PbFCl-type CaFCl, ε$_{biax}$ = -1.2% in the (001) plane | DD-r²SCANH | calculated band gap: 9.24 eV
TiBi (P2$_{1}$3), lattice fixed to that of ZrBi | mBEEF | calculated band gap: 0.00 eV
Sr$_{2}$PbB$_{3}$P$_{3}$O$_{15}$ (C2), +1% strain applied along the [100] axis | HSE | calculated band gap: 6.70 eV
K2NiF4-type Ca$_{2}$GeO$_{4}$ | WC | calculated band gap: 3.27 eV
Pd6CoAl2 (Fmmm), +2% biaxial strain in the (001) plane, other dimensions held | GGA-PBEsol | calculated band gap: 0.00 eV
AgCd$_{2}$AlSe$_{4}$ (Cm) | GGA-PBEsol | calculated band gap: 0.21 eV
ordered Mg$_{0.4}$Hg$_{0.4}$Zn$_{0.2}$Te (R3m) | r²SCAN | calculated band gap: 0.52 eV
ordered MnSn$_{0.5}$Ge$_{0.5}$ (I4mm), ε$_{biax}$ = +3% in the (001) plane | HISS | calculated band gap: 0.00 eV
PbMgSn$_{2}$S$_{4}$ (Cmmm), lattice fixed to that of PbMgSn$_{2}$Se$_{4}$ | HSE | calculated band gap: 0.19 eV
ZrCo7 (P-6m2) | GGA-PBEsol | calculated band gap: 0.00 eV
ordered Hf$_{0.5}$Ti$_{0.5}$ZrO (P1), under 6 GPa | mBEEF | calculated band gap: 0.00 eV
VCuSn$_{2}$ (P4/mmm) | DFT-LDA (remark: not the ground state; doubtful) | calculated band gap: 0.00 eV